Q: What does LAK on r2SCAN geometries give for a Ga atom (neighbours O at 1.87, 1.88, 1.90 and 1.95 Å; nearest metal In at 3.01 Å; 2.47 Å from the defect) at interstitial H (charge +1; as a hydroxyl; nearest metals Ga at 2.5 Å, In at 2.6 Å, In at 2.8 Å, Zn at 2.8 Å and Ga at 2.8 Å) in amorphous-phase InGaZnO<sub>4</sub> (remark: such values missed their lab check; a learned potential made the glass)?
A: The C_Q(⁷¹Ga) is -24.3 MHz and the quadrupole asymmetry parameter η is 0.60.